Simulation summary

Formula, Space group, Method, "Theoretical smallest direct band-gap energy Eg,dir [eV]", observed
LiI, "Fm-3m, #225", r²SCANh, 5.67, "band gap 6.1 eV (rock salt, mostly low-temperature values)"
Ni₂SiO₄ spinel, -, PBE0, 5.77, -